Relaxed structures from a DFT study of O on C's site next to a vacancy of C in C (Fd-3m)

They can include metastable forms and reference structures, such as a clean host or a free molecule. Learned potentials proposed many of the starting structures, and made any amorphous part.

A periodic cell (C254O, charge +1, net moment 1 μB), relaxed in DD-r2SCAN (17.3% exact exchange):
255
Lattice="-7.0913 7.0913 7.0913 7.0913 -7.0913 7.0913 7.0913 7.0913 -7.0913" pbc="T T T"
C 6.214 6.22 -6.194
C 7.109 5.336 -5.313
C 6.2 4.432 -4.428
C 4.431 6.205 -4.431
C 6.211 7.967 -4.441
C 7.915 6.143 -4.333
C 3.545 3.546 -3.546
C 7.091 3.546 -3.543
C 5.316 5.319 -3.543
C 3.545 7.092 -3.546
C 6.203 2.659 -2.658
C 9.748 2.66 -2.659
C 4.429 4.431 -2.657
C 2.658 6.205 -2.659
C 4.432 7.976 -2.66
C 2.658 9.751 -2.659
C 7.976 4.423 -2.646
C 6.192 6.205 -2.646
C 3.542 1.776 -1.77
C 7.09 1.772 -1.772
C 10.633 1.773 -1.775
C 5.316 3.545 -1.772
C 8.862 3.542 -1.767
C 3.544 5.319 -1.772
C 7.088 5.317 -1.767
C 1.772 7.093 -1.772
C 5.313 7.091 -1.767
C 3.546 8.865 -1.774
C 1.772 10.639 -1.771
C 9.748 0.886 -0.887
C 4.43 2.656 -0.885
C 7.976 2.657 -0.883
C 11.517 2.663 -0.89
C 2.656 4.432 -0.886
C 6.201 4.43 -0.883
C 9.748 4.432 -0.884
C 0.885 6.206 -0.886
C 4.427 6.204 -0.882
C 7.976 6.204 -0.883
C 2.658 7.979 -0.886
C 6.203 7.976 -0.884
C 0.887 9.754 -0.884
C 3.551 -0.004 0.004
C 10.633 0 -0.001
C 1.775 1.808 -0.04
C 5.318 1.77 0.002
C 8.862 1.771 0.002
C 12.397 1.776 -0.004
C 3.54 3.539 -0.003
C 7.089 3.544 0.002
C 10.633 3.547 0.001
C 1.771 5.32 0
C 5.314 5.315 0.002
C 8.862 5.318 0.002
C 0 7.093 0.002
C 3.543 7.091 0.002
C 7.089 7.09 0.001
C 1.773 8.867 0.001
C 0.003 10.644 0.005
O 0.806 0.961 0.807
C 9.749 -0.887 0.886
C 4.434 0.881 0.886
C 7.977 0.885 0.887
C 11.517 0.888 0.885
C 2.643 2.644 0.895
C 6.203 2.657 0.888
C 9.747 2.66 0.887
C 0.884 4.434 0.885
C 4.426 4.427 0.889
C 7.975 4.431 0.888
C -0.888 6.206 0.887
C 2.657 6.205 0.887
C 6.201 6.203 0.888
C 0.886 7.979 0.887
C 4.43 7.978 0.887
C -0.885 9.754 0.888
C 2.659 9.753 0.887
C 0.893 11.534 0.894
C 3.552 -1.771 1.775
C 7.092 -1.773 1.772
C 10.637 -1.771 1.773
C 5.32 -0.002 1.774
C 8.863 0 1.773
C 12.406 0.003 1.771
C 3.531 1.744 1.77
C -0.042 1.808 1.776
C 7.09 1.772 1.774
C 10.633 1.774 1.773
C 1.768 3.543 1.77
C 5.315 3.542 1.773
C 8.862 3.546 1.774
C -0.002 5.32 1.773
C 3.542 5.316 1.773
C 7.089 5.317 1.773
C -1.774 7.093 1.774
C 1.771 7.092 1.773
C 5.316 7.09 1.773
C 0 8.867 1.774
C 3.544 8.865 1.773
C -1.773 10.639 1.774
C 1.774 10.642 1.776
C 0.894 2.644 2.645
C 2.657 -2.654 2.659
C 6.206 -2.66 2.658
C 9.75 -2.659 2.659
C 4.437 -0.889 2.66
C 7.977 -0.886 2.659
C 2.722 0.91 2.723
C 6.205 0.886 2.66
C 9.748 0.887 2.66
C 4.432 2.656 2.661
C 7.976 2.66 2.661
C 11.52 2.66 2.659
C -0.888 4.432 2.657
C 2.657 4.428 2.659
C 6.203 4.431 2.661
C -2.66 6.205 2.659
C 0.886 6.205 2.658
C 4.429 6.204 2.659
C 7.976 6.205 2.659
C -0.888 7.979 2.66
C 2.657 7.978 2.659
C 6.202 7.978 2.658
C -2.661 9.751 2.66
C 0.886 9.753 2.66
C 3.543 -3.543 3.545
C 7.091 -3.544 3.543
C 5.32 -1.773 3.546
C 8.864 -1.771 3.544
C 3.545 -0.011 3.547
C 7.091 0.001 3.547
C 1.768 1.744 3.533
C -1.772 1.776 3.543
C 5.318 1.77 3.547
C 8.863 1.774 3.547
C -3.548 3.546 3.546
C -0.004 3.539 3.542
C 3.543 3.54 3.545
C 7.089 3.547 3.548
C -1.773 5.319 3.545
C 1.771 5.316 3.544
C 5.316 5.317 3.545
C -3.547 7.092 3.546
C 0 7.091 3.544
C 3.542 7.09 3.544
C 7.089 7.091 3.544
C -1.775 8.865 3.547
C 1.771 8.865 3.546
C 5.315 8.865 3.543
C 1.773 -1.771 3.553
C 0.002 -0.004 3.552
C 9.748 -4.431 4.43
C 4.43 -2.658 4.432
C 7.975 -2.656 4.429
C 2.659 -0.889 4.439
C 6.205 -0.886 4.433
C 0.884 0.881 4.436
C 4.439 0.885 4.441
C 7.977 0.888 4.433
C -0.886 2.656 4.431
C 2.66 2.656 4.433
C 6.205 2.66 4.434
C -2.659 4.431 4.431
C 0.888 4.427 4.428
C 4.431 4.431 4.432
C 7.978 4.436 4.436
C -4.432 6.205 4.432
C -0.884 6.204 4.428
C 2.658 6.204 4.431
C 6.202 6.206 4.431
C -2.662 7.976 4.434
C 0.885 7.978 4.432
C 4.427 7.979 4.428
C 5.315 -3.544 5.316
C 8.864 -3.539 5.311
C 3.545 -1.773 5.321
C 7.091 -1.77 5.318
C 1.772 -0.002 5.321
C 5.321 -0.001 5.323
C 0 1.77 5.319
C 3.545 1.77 5.319
C 7.091 1.775 5.321
C -1.773 3.545 5.318
C 1.771 3.542 5.317
C 5.318 3.546 5.319
C -3.544 5.319 5.317
C 0 5.315 5.315
C 3.544 5.317 5.317
C 7.088 5.323 5.323
C -1.768 7.091 5.314
C 1.771 7.09 5.317
C 5.308 7.09 5.31
C 7.967 -4.42 6.191
C 6.2 -2.655 6.202
C 4.431 -0.886 6.207
C 2.658 0.886 6.207
C 6.206 0.888 6.208
C -2.659 2.659 6.204
C 0.886 2.657 6.205
C 4.432 2.66 6.206
C -4.43 4.432 6.202
C -0.884 4.43 6.203
C 2.659 4.431 6.204
C 6.206 4.435 6.208
C -6.196 6.22 6.215
C -2.648 6.205 6.193
C 0.886 6.203 6.203
C 4.429 6.206 6.204
C -4.443 7.967 6.212
C -0.886 7.976 6.204
C 6.189 7.987 6.191
C 7.087 -3.537 7.088
C 5.316 -1.77 7.092
C 3.545 0.001 7.093
C -1.773 1.772 7.092
C 1.773 1.772 7.092
C 5.319 1.775 7.093
C -3.545 3.546 7.092
C 0.001 3.544 7.091
C 3.547 3.547 7.091
C -5.314 5.336 7.11
C -1.769 5.317 7.09
C 1.772 5.317 7.09
C 5.322 5.323 7.089
C 0 7.09 7.091
C 7.051 7.089 7.052
C -4.335 6.143 7.916
C 6.189 -4.42 7.969
C 4.427 -2.656 7.977
C 2.658 -0.886 7.979
C 0.886 0.885 7.978
C 4.432 0.888 7.979
C -0.885 2.657 7.977
C 2.66 2.66 7.978
C -2.648 4.423 7.978
C 0.886 4.431 7.977
C 4.434 4.436 7.98
C -0.885 6.204 7.977
C 5.309 -3.539 8.866
C 3.543 -1.771 8.865
C 1.771 0 8.864
C 0 1.771 8.863
C 3.545 1.774 8.864
C -1.768 3.542 8.864
C 1.773 3.546 8.863
C 2.658 0.887 9.75
C -2.661 2.66 9.749
C 0.886 2.66 9.749
C 2.657 -2.659 9.751
C 1.771 -1.771 10.638
C 1.772 1.774 10.635
C 0.884 0.888 11.519
C -0.891 2.663 11.518
C 1.77 0.003 12.408
C -0.005 1.776 12.399

A periodic cell (C254O, net moment 2 μB), relaxed in DD-r2SCAN (17.3% exact exchange):
255
Lattice="-7.0913 7.0913 7.0913 7.0913 -7.0913 7.0913 7.0913 7.0913 -7.0913" pbc="T T T"
C 6.218 6.216 -6.192
C 7.109 5.328 -5.308
C 5.32 7.093 -5.32
C 4.434 6.204 -4.431
C 7.943 6.15 -4.377
C 3.545 3.546 -3.546
C 7.091 3.545 -3.544
C 5.319 5.318 -3.545
C 8.86 5.321 -3.548
C 3.547 7.091 -3.547
C 6.203 2.658 -2.658
C 9.749 2.66 -2.659
C 4.431 4.432 -2.659
C 7.981 4.425 -2.651
C 2.659 6.205 -2.659
C 6.201 6.207 -2.655
C 4.435 7.975 -2.662
C 3.54 1.774 -1.767
C 7.09 1.772 -1.771
C 10.633 1.773 -1.774
C 5.317 3.545 -1.772
C 8.862 3.541 -1.768
C 3.545 5.319 -1.773
C 7.091 5.317 -1.772
C 1.773 7.092 -1.773
C 5.317 7.089 -1.771
C 3.548 8.864 -1.775
C 1.774 10.635 -1.773
C 2.648 0.874 -0.873
C 6.203 0.885 -0.885
C 9.748 0.886 -0.887
C 4.43 2.656 -0.883
C 7.977 2.657 -0.883
C 11.518 2.662 -0.889
C 2.658 4.433 -0.887
C 6.203 4.431 -0.885
C 0.886 6.206 -0.887
C 4.43 6.205 -0.885
C 2.66 7.978 -0.887
C 0.887 9.752 -0.885
C 2.657 11.519 -0.89
C 3.536 -0.01 0.018
C 7.089 -0.001 0.001
C 10.635 0 0
C 1.773 1.807 -0.034
C 5.314 1.769 0.004
C 8.862 1.771 0.002
C 12.4 1.776 -0.003
C 3.54 3.54 -0.001
C 7.09 3.544 0.001
C 10.633 3.547 0
C 1.772 5.32 0
C 5.315 5.316 0
C 0.001 7.093 0.002
C 3.545 7.091 0.001
C 7.091 7.09 -0.001
C 1.774 8.865 0.001
C 0.003 10.641 0.004
O 0.799 0.973 0.8
C 6.203 -0.887 0.887
C 9.75 -0.886 0.887
C 4.426 0.882 0.891
C 7.976 0.886 0.887
C 11.52 0.887 0.886
C 2.648 2.646 0.899
C 6.203 2.658 0.888
C 9.748 2.66 0.887
C 0.885 4.435 0.886
C 4.429 4.428 0.889
C 7.977 4.432 0.887
C -0.887 6.206 0.887
C 2.658 6.205 0.887
C 6.204 6.204 0.886
C 0.887 7.978 0.887
C 4.431 7.978 0.886
C -0.886 9.752 0.888
C 2.659 9.752 0.887
C 0.89 11.529 0.891
C 3.543 -1.771 1.769
C 7.09 -1.773 1.772
C 10.638 -1.771 1.773
C 5.314 -0.002 1.775
C 8.863 0 1.773
C -0.035 1.807 1.774
C 3.536 1.755 1.783
C 7.089 1.772 1.774
C 10.635 1.773 1.773
C 1.77 3.544 1.771
C 5.32 3.546 1.775
C 8.863 3.546 1.774
C -0.001 5.32 1.773
C 3.544 5.317 1.773
C 7.091 5.319 1.773
C -1.774 7.092 1.774
C 1.772 7.092 1.773
C 5.317 7.09 1.772
C 0 8.865 1.774
C 3.545 8.865 1.772
C -1.774 10.635 1.775
C 1.774 10.64 1.775
C -0.873 0.874 2.649
C 0.898 2.646 2.649
C 2.658 -2.656 2.659
C 6.204 -2.659 2.658
C 9.751 -2.659 2.659
C 4.428 -0.886 2.659
C 7.977 -0.886 2.659
C 2.713 0.92 2.714
C 6.203 0.886 2.66
C 9.75 0.886 2.659
C 4.436 2.663 2.657
C 7.977 2.66 2.661
C -0.887 4.433 2.659
C 2.659 4.43 2.66
C 6.206 4.434 2.66
C -2.66 6.205 2.66
C 0.886 6.205 2.659
C 4.431 6.204 2.659
C -0.888 7.978 2.661
C 2.658 7.978 2.659
C 0.886 9.752 2.66
C -0.891 11.519 2.657
C 3.543 -3.544 3.544
C 7.09 -3.544 3.543
C 5.316 -1.771 3.544
C 8.864 -1.771 3.544
C 0.017 -0.01 3.537
C 3.543 0.004 3.544
C 7.09 0.001 3.546
C -1.767 1.774 3.541
C 1.783 1.755 3.537
C 5.318 1.772 3.547
C 8.864 1.772 3.545
C -3.546 3.546 3.546
C -0.002 3.54 3.541
C 3.546 3.544 3.546
C 7.091 3.548 3.548
C -1.773 5.319 3.546
C 1.772 5.317 3.544
C 5.318 5.318 3.546
C -3.548 7.091 3.548
C 0 7.091 3.545
C 3.543 7.091 3.544
C -1.776 8.864 3.548
C 1.772 8.865 3.546
C 5.316 8.864 3.543
C 6.201 -4.429 4.428
C 9.749 -4.432 4.432
C 4.429 -2.657 4.43
C 7.976 -2.656 4.429
C 2.658 -0.886 4.429
C 6.204 -0.885 4.432
C 0.89 0.882 4.427
C 4.439 0.883 4.44
C 7.977 0.887 4.432
C -0.884 2.656 4.431
C 2.657 2.663 4.436
C 6.205 2.66 4.433
C 9.75 2.658 4.431
C -2.659 4.432 4.432
C 0.888 4.428 4.429
C 4.432 4.432 4.433
C 7.979 4.435 4.436
C -4.432 6.204 4.434
C -0.886 6.205 4.431
C 2.658 6.204 4.432
C 6.204 6.206 4.432
C -2.663 7.975 4.436
C 0.885 7.978 4.432
C 4.428 7.979 4.429
C 5.315 -3.543 5.316
C 8.865 -3.538 5.311
C 3.543 -1.771 5.317
C 7.09 -1.77 5.317
C 1.774 -0.002 5.315
C 5.322 0.002 5.323
C 0.003 1.769 5.315
C 3.546 1.772 5.319
C 7.092 1.774 5.32
C -1.772 3.545 5.318
C 1.774 3.546 5.32
C 5.319 3.547 5.32
C -3.546 5.318 5.32
C -0.001 5.316 5.316
C 3.545 5.318 5.319
C 7.089 5.323 5.325
C -5.321 7.093 5.32
C -1.772 7.089 5.318
C 1.771 7.09 5.318
C 5.31 7.09 5.311
C 7.97 -4.419 6.192
C 2.658 -2.659 6.205
C 6.201 -2.655 6.202
C 0.886 -0.887 6.204
C 4.431 -0.885 6.205
C -0.886 0.885 6.204
C 2.659 0.886 6.204
C 6.207 0.887 6.208
C -2.659 2.658 6.204
C 0.887 2.658 6.204
C 4.432 2.66 6.206
C -0.886 4.431 6.204
C 2.659 4.434 6.207
C 6.207 4.434 6.208
C -6.193 6.216 6.219
C -2.656 6.207 6.202
C 0.886 6.204 6.204
C 4.431 6.206 6.205
C 6.191 7.985 6.192
C 7.088 -3.536 7.088
C 1.772 -1.773 7.091
C 5.316 -1.77 7.091
C 3.545 0.001 7.091
C -1.772 1.772 7.09
C 1.774 1.772 7.09
C 5.319 1.774 7.093
C -3.545 3.545 7.092
C 0.001 3.544 7.09
C 3.548 3.548 7.091
C -5.309 5.328 7.11
C -1.773 5.317 7.092
C 1.772 5.319 7.092
C 5.324 5.323 7.09
C 7.057 7.09 7.057
C -4.378 6.15 7.944
C 6.191 -4.419 7.971
C 4.428 -2.656 7.977
C 2.658 -0.886 7.978
C 0.887 0.886 7.977
C 4.431 0.887 7.978
C -0.884 2.657 7.978
C 2.66 2.66 7.978
C -2.652 4.425 7.982
C 0.886 4.432 7.977
C 4.435 4.435 7.98
C 5.31 -3.538 8.865
C 3.543 -1.771 8.865
C 1.772 0 8.864
C 0.001 1.771 8.863
C 3.545 1.772 8.864
C -1.769 3.541 8.863
C 1.773 3.546 8.863
C 4.431 -4.432 9.75
C -0.887 0.886 9.749
C -2.66 2.66 9.75
C 0.886 2.66 9.749
C 2.658 -2.659 9.751
C 0.886 -0.886 9.75
C 2.658 0.886 9.75
C 4.43 2.658 9.751
C 1.772 -1.771 10.639
C -0.001 0 10.636
C 1.772 1.773 10.636
C 0.885 0.887 11.521
C -0.004 1.776 12.401

A periodic cell (C254O, charge -1, net moment 3 μB), relaxed in DD-r2SCAN (17.3% exact exchange):
255
Lattice="-7.0913 7.0913 7.0913 7.0913 -7.0913 7.0913 7.0913 7.0913 -7.0913" pbc="T T T"
C 7.092 5.319 -5.319
C 6.206 4.432 -4.433
C 4.433 6.206 -4.434
C 5.319 5.318 -3.547
C 3.55 7.096 -3.546
C 2.658 2.661 -2.658
C 4.432 4.431 -2.662
C 7.98 4.432 -2.662
C 2.666 6.212 -2.661
C 6.204 6.205 -2.659
C 4.433 7.98 -2.659
C 2.66 9.75 -2.659
C 3.545 1.773 -1.774
C 5.319 3.543 -1.776
C 8.867 3.541 -1.774
C 1.78 3.552 -1.77
C 3.548 5.318 -1.776
C 7.091 5.317 -1.774
C 1.775 7.095 -1.774
C 5.318 7.091 -1.772
C 3.546 8.865 -1.771
C 1.773 10.635 -1.772
C 2.66 0.887 -0.885
C 0.907 2.661 -0.865
C 4.433 2.657 -0.888
C 7.98 2.659 -0.89
C 2.663 4.433 -0.886
C 6.205 4.427 -0.89
C 0.887 6.211 -0.885
C 4.431 6.2 -0.892
C 7.976 6.205 -0.885
C 2.658 7.978 -0.888
C 6.199 7.98 -0.881
C 4.43 9.751 -0.88
C 0.886 13.295 -0.886
C 3.545 0 -0.001
C 1.783 1.775 0.011
C 5.319 1.771 -0.002
C 8.873 1.773 -0.012
C 3.547 3.542 0
C 7.092 3.542 -0.002
C 0.002 3.552 0.008
C 1.772 5.318 0
C 5.317 5.309 -0.007
C 8.864 5.317 -0.001
C -0.002 7.095 0.003
C 3.546 7.082 -0.008
C 7.084 7.089 0.003
C 1.764 8.868 -0.008
C 5.311 8.865 0.01
C 0 10.635 0.001
C 2.661 -0.888 0.889
C 6.205 -0.885 0.886
C 0.887 0.887 0.888
C 4.433 0.885 0.886
C 7.984 0.887 0.879
C 11.525 0.888 0.881
C -0.886 2.661 0.886
C 2.664 2.657 0.892
C 6.206 2.656 0.884
C 9.756 2.659 0.879
C 0.886 4.433 0.891
C 4.431 4.424 0.883
C 7.978 4.429 0.884
C -0.889 6.212 0.894
C 2.656 6.201 0.884
C 6.199 6.19 0.877
C 0.884 7.978 0.886
C 4.42 7.98 0.89
C 2.66 9.742 0.888
C -0.887 9.75 0.888
C 0.89 11.521 0.889
C 3.479 8.809 1.707
C 3.546 -1.775 1.774
C 7.095 -1.766 1.779
C 1.771 0 1.773
C 5.318 0 1.773
C 8.868 0.004 1.77
C 12.41 0.001 1.77
C -0.002 1.773 1.773
C 3.548 1.771 1.776
C 7.094 1.772 1.769
C 10.639 1.774 1.769
C 1.772 3.542 1.775
C 5.318 3.54 1.771
C 8.866 3.544 1.769
C -0.004 5.318 1.776
C 3.54 5.305 1.768
C 7.09 5.311 1.77
C -1.774 7.096 1.778
C 1.764 7.082 1.774
C 5.307 7.06 1.755
C 0.001 8.865 1.774
C -1.774 10.637 1.773
C 1.78 10.635 1.775
C 2.662 7.98 2.648
C 2.667 -2.661 2.666
C 9.748 -2.658 2.66
C 0.882 -0.882 2.661
C 4.432 -0.888 2.66
C 7.983 -0.879 2.657
C -0.889 0.888 2.659
C 2.658 0.885 2.661
C 6.206 0.886 2.657
C 9.754 0.889 2.656
C 0.884 2.657 2.661
C 4.432 2.655 2.66
C 7.98 2.657 2.656
C -0.89 4.431 2.66
C 2.655 4.424 2.659
C 6.205 4.424 2.658
C 9.75 4.43 2.659
C -2.662 6.206 2.661
C 0.88 6.2 2.659
C 4.422 6.182 2.65
C 7.976 6.198 2.661
C 6.169 7.908 2.663
C -0.887 7.98 2.661
C 0.892 9.751 2.658
C 10.636 -3.545 3.545
C 1.767 -1.765 3.541
C 5.317 -1.773 3.545
C 8.875 -1.758 3.547
C -0.003 0.002 3.545
C 3.545 0 3.546
C 7.092 0.003 3.545
C -1.774 1.774 3.546
C 1.77 1.771 3.547
C 5.318 1.771 3.546
C 8.866 1.773 3.544
C -3.546 3.545 3.546
C -0.004 3.543 3.547
C 3.543 3.54 3.546
C 7.092 3.542 3.544
C -1.775 5.318 3.547
C 1.765 5.309 3.545
C 5.316 5.305 3.544
C 8.863 5.315 3.546
C 0 7.091 3.546
C 3.527 7.06 3.535
O 5.234 8.605 3.462
C -1.773 8.865 3.545
C 1.782 8.865 3.539
C 0.003 10.636 3.544
C 3.506 -3.489 3.577
C 7.099 -3.522 3.56
C 7.087 7.075 3.551
C 4.431 -2.662 4.421
C 7.996 -2.633 4.431
C 2.658 -0.885 4.433
C 6.203 -0.883 4.431
C 0.883 0.886 4.434
C 4.429 0.886 4.434
C 7.977 0.888 4.43
C -0.89 2.659 4.434
C 2.656 2.656 4.434
C 6.203 2.656 4.431
C -2.661 4.432 4.434
C 0.882 4.427 4.433
C 4.43 4.424 4.433
C 7.979 4.427 4.433
C -0.887 6.205 4.432
C 2.649 6.19 4.427
C 6.207 6.188 4.435
C 4.435 7.908 4.397
C -2.66 7.979 4.431
C 0.891 7.98 4.427
C -0.885 9.75 4.43
C 2.681 9.758 4.406
C 6.349 -4.274 4.577
C 7.105 -5.297 5.333
C 5.332 -3.522 5.327
C 3.551 -1.766 5.323
C 7.094 -1.76 5.322
C 1.77 0 5.321
C 5.317 0.003 5.32
C -0.004 1.772 5.322
C 3.541 1.772 5.322
C 7.088 1.773 5.316
C -1.775 3.545 5.322
C 1.77 3.542 5.32
C 5.316 3.542 5.32
C -3.547 5.319 5.32
C -0.002 5.317 5.319
C 3.542 5.311 5.318
C 7.093 5.31 5.321
C -1.774 7.093 5.316
C 1.775 7.089 5.312
C 5.323 7.075 5.315
C 0.003 8.863 5.316
C 3.576 8.868 5.277
C 6.205 -6.199 6.198
C 4.447 -4.431 6.188
C 2.662 -2.659 6.201
C 6.203 -2.633 6.224
C 4.429 -0.879 6.211
C 2.651 0.887 6.212
C 6.202 0.888 6.205
C 0.882 2.659 6.208
C 4.428 2.657 6.208
C 7.973 2.657 6.201
C -4.43 4.43 6.209
C -0.89 4.432 6.208
C 2.656 4.429 6.206
C 6.205 4.427 6.207
C -2.659 6.209 6.202
C 0.887 6.205 6.204
C 4.433 6.198 6.204
C -0.885 7.978 6.202
C 2.675 7.977 6.184
C 5.32 -5.317 7.085
C 3.55 -3.547 7.082
C 5.319 -1.758 7.103
C 3.542 0.004 7.096
C 1.76 1.773 7.101
C 5.316 1.773 7.094
C -3.544 3.544 7.099
C -0.002 3.541 7.095
C 3.541 3.544 7.094
C -5.318 5.317 7.093
C -1.778 5.326 7.086
C 1.771 5.317 7.092
C 5.318 5.315 7.091
C 0.001 7.092 7.089
C 3.549 7.091 7.084
C 4.432 -2.658 7.976
C 2.655 -0.885 7.979
C 0.865 0.886 7.995
C 4.428 0.889 7.982
C -0.914 2.667 8
C 2.651 2.659 7.984
C -2.653 4.43 7.987
C 0.882 4.432 7.981
C 4.431 4.43 7.978
C 2.66 6.206 7.974
C 6.205 6.205 7.976
C -1.742 3.602 8.825
C 5.317 -3.545 8.864
C 3.543 -1.773 8.864
C 1.765 0 8.869
C -0.042 1.777 8.896
C 3.541 1.774 8.867
C 1.763 3.544 8.87
C 3.545 5.318 8.863
C 4.432 -4.431 9.749
C 2.653 0.888 9.753
C 0.869 2.66 9.766
C 4.43 2.66 9.751
C -0.898 4.429 9.75
C 3.542 0.001 10.638
C 1.765 1.774 10.64
C 2.657 -0.886 11.524
C 0.879 0.892 11.524
C 1.769 0.002 12.41
C 0 0.002 14.179
